Simulation summary

- ZnAl2Te4 in I-4: DFT (PBEsol) volume 30 Å³ per atom
- MgO₂Zn in R3̄m, -0.75% biaxial strain in the (11-20) plane: DFT (PBEsol) volume 9 Å³ per atom